Calculated properties

When the elementary step SiBrN(CH$_{3}$)$_{2}$* + * → SiN(CH$_{3}$)$_{2}$* + Br* on NbSi$_{2}$(10-12) with Si termination is calculated with RPBE//rev-vdW-DF2 (remark: not checked against measurements), the Δ$_{r}$E for separately adsorbed species is -0.68 eV.
When the gas-phase ion-pair formation e⁻ + SiMe2I → SiMeI⁺ + CH3⁻ + e⁻ is calculated with PBE0-D3(BJ)//ωB97X-D3(BJ) (remark: not checked against measurements), the thermochemical reaction threshold ΔE(0 K) is 10.73 eV.
We ran HSE on substitutional sulfur (SGe) in Ge (remark: this method missed its lab check) and found that its minimum stable charge state is 0.00 e.
When a Ga atom (bonded to 4 O; 3.83 Å from the defect) at an O vacancy holding one H (charge -1; as H on metal; the missing O was bonded to 2 In and 1 Ga; nearest metals Ga at 1.8 Å, In at 2.2 Å, Zn at 2.7 Å, Ga at 3.0 Å and In at 3.2 Å) in amorphous InGaZnO4 of low density (4.75 g/cm³) is calculated with r²SCAN (remark: such values missed their lab check; a learned potential made the glass; it may ionize in a larger cell; metals trap two of the electrons, and in HSE06 such forms are almost never as stable as charge +1), the ⁷¹Ga NMR quadrupolar coupling parameter C_Q is -10.3 MHz and the quadrupolar asymmetry parameter η$_{Q}$ is 0.14.
When a C atom (bonded to 3 H and In, and to Al of the surface; one of 2 alike) of intact adsorbed InMe3 on AlN(10-10) (clean surface) (coverage 1.08 per nm²) is calculated with r2SCAN ΔSCF on r2SCAN+rVV10 geometries (remark: its lab check passed, but had no case like this; partly dissociated, with a bond stretched by over 18%; at best metastable, as a reacted form is lower), the C 1s core-level binding energy (CLBE, from the surface's pre-adsorption vacuum level, aligned to one measured peak) is 288.63 eV.
We ran rev-vdW-DF2 on a parallel bilayer of CdI2-type CaCl2 on InSe sliding from AbbA BcA to AbbA CaB stacking (sites lettered from the bottom, anions in capitals, strained to a common lattice) (remark: not checked against measurements) and found that its unit cell length a is 4.048 Å, its change in the electrostatic potential offset (upper vacuum plateau minus lower) is -70.0 mV and its switchable P_2D (half the absolute change in vertical dipole per area) is 0.310 pC/m.
When indium on the silicon site (InSi) in sinoite (Si$_{2}$ON$_{2}$) is calculated with r2SCAN with HSE06 band edges (remark: a further charge may be stable; this method missed its lab check), the highest stable charge state is 0.00 e and the minimum stable charge state is -3 e.
We ran harmonic transition-state theory on RPBE//rev-vdW-DF2 on Cl loss from SiCl$_{2}$F* to give SiClF* and Cl* on the Si-terminated (10-11) facet of hexagonal-phase MoSi$_{2}$ (remark: the saddle has no imaginary mode on a rigid slab) and found that its log10 of the forward rate coefficient in s⁻¹ at 200 °C is 10.9, its log10 of the forward rate coefficient in s⁻¹ at 300 °C is 11.2, its log10 of the forward rate coefficient in s⁻¹ at 400 °C is 11.3 and its base-10 logarithm of the per-site reverse rate constant in s⁻¹ at 300 °C and unit coverages is 6.8.